Calculated properties

hybrid DFT (HSE06) run on m-hafnia, Si_Hf-S_O pair (remark: some electrons of S_O–Si_Hf(-2) may be the host's own; a level of S_O–Si_Hf may be missing) finished: total magnetic moment in charge state -2 = 0 μ_B